Simulation summary

BaSrTi2O6 (space group I4mm), +1.2% biaxial strain in the (001) plane by GLLB-SC => average electron effective mass 0.81 m_0
corundum-type indium oxide (space group R$\bar{3}$c), +3.6% biaxial strain parallel to (0001) by PW91 => average electron effective mass 0.11 m_0 [lab value: unstrained In2O3 (cubic, Ia-3): electron mass = 0.3 m_e]
InGa3S4 (space group P3m1) by PBE+D3(BJ) => average electron effective mass 0.18 m_0
Y$_{2}$Hf$_{2}$O$_{5}$Se$_{2}$ (space group I4/mmm), at 4 GPa by r²SCAN+rVV10 => average electron effective mass 0.50 m_0
Ga3AlP3As (space group Cm), +2% biaxial strain in the (001) plane by PBE => average electron effective mass 0.10 m_0
Ag4ClI3 (space group P3m1) by r2SCAN => average electron effective mass 0.27 m_0
HfSi$_{4}$C$_{5}$ (space group R3m) by GFN1-xTB (tight binding) => average electron effective mass 3.98 m_0
Ba2Bi2O5 (space group P21/c), +1.2% biaxial strain in the (001) plane by BLYP => average electron effective mass 0.56 m_0
MgGeO3 (space group I4/mcm) by PBE => average electron effective mass 0.29 m_0
barium indium niobium oxide (Ba$_{4}$InNbO$_{8}$) (space group C2/m), at 6 GPa by r2SCAN (remark: doubtful) => average electron effective mass 2.30 m_0
cubic perovskite sodium tantalate, at 8 GPa by r²SCAN+D3(BJ)-ATM+SOC => average electron effective mass 0.41 m_0
hexagonal sodium carbonate, +4.5% biaxial strain parallel to (0001) by WC => average electron effective mass 0.60 m_0
InGaS2 (space group P-6m2), +2% biaxial strain in the (0001) plane by PBE+rVV10L => average electron effective mass 0.14 m_0
Zn$_{2}$CdGa$_{2}$GeO$_{8}$ (space group Cm), -1.5% strain applied along the [010] axis by PBE => average electron effective mass 0.16 m_0
ordered Sc$_{0.5}$Al$_{0.5}$N (space group P4/mmm), -0.8% biaxial strain parallel to (110) by PBEsol => average electron effective mass 0.20 m_0
CdZnSi$_{4}$O$_{10}$ (space group Amm2) by r2SCAN => average electron effective mass 0.44 m_0
Sr2LaNbO6 (space group I4/m) by revTPSS => average electron effective mass 0.91 m_0
lithium silver fluoride (Li$_{3}$Ag$_{2}$F$_{5}$) (space group Immm), -0.8% biaxial strain parallel to (001) by r2SCAN => average electron effective mass 0.95 m_0
HfTi$_{2}$SiO$_{8}$ (space group Pmmm) by mBJ => average electron effective mass 1.03 m_0
SnGeO2 (space group P4/nmm), -0.8% biaxial strain in the (001) plane by r²SCAN+rVV10 => average electron effective mass 0.26 m_0
ordered In$_{0.75}$Al$_{0.25}$P (space group Amm2), -2% strain applied along the [010] axis by PBE => average electron effective mass 0.09 m_0
hafnium tin oxide (HfSnO$_{4}$) (space group R$\bar{3}$m) by TPSS => average electron effective mass 0.35 m_0
Cd$_{3}$Te$_{3}$O$_{10}$ (space group P2$_{1}$) by PBE => average electron effective mass 1.34 m_0
BaSrHfSnO6 (space group P4/n) by PBEsol => average electron effective mass 0.36 m_0
Cd$_{3}$Be$_{3}$SSe$_{5}$ (space group P3m1), -4.5% biaxial strain parallel to (0001), zero out-of-plane strain by PBE => average electron effective mass 0.15 m_0
Mg$_{4}$GeSiO$_{8}$ (space group P3m1), -1.6% strain applied along the [0001] axis by WC => average electron effective mass 0.41 m_0
barium calcium tin oxide (BaCaSn$_{2}$O$_{6}$) (space group Amm2) by PBEsol => average electron effective mass 0.20 m_0
LuBiAl2O6 (space group R3), -2.4% biaxial strain in the (0001) plane by PBE => average electron effective mass 0.46 m_0
strontium tin fluoride (SrSnF$_{4}$) (space group P2$_{1}$) by mBJ => average electron effective mass 1.09 m_0
CdMgGa4O8 (space group F-43m), +1% biaxial strain in the (001) plane by PBEsol => average electron effective mass 0.24 m_0
tantalum niobium oxide (TaNbO$_{5}$) (space group Pm), +3% biaxial strain parallel to (001) by PBEsol (remark: doubtful) => average electron effective mass 0.43 m_0
ordered Sn$_{0.5}$Si$_{0.5}$O$_{2}$ (space group I$\bar{4}$) by SCAN => average electron effective mass 0.60 m_0